DFT results

B<sub>2</sub>S<sub>4</sub>Sr (#148), P<sub>S</sub> defect (2-fold site), substituted fraction x = 1/24 | r2SCAN (remark: doubtful: it includes the strain energy of another functional's geometry) | substitution energy E<sub>sub</sub> 2.48 eV
O<sub>2</sub>Ti-II (#60), Rh<sub>Ti</sub> defect, substituted fraction x = 1/8 | PBEsol | net μ<sub>spin</sub> per cell 1 Bohr magnetons | highest spin magnetic moment among all atomic sites 0.473 Bohr magnetons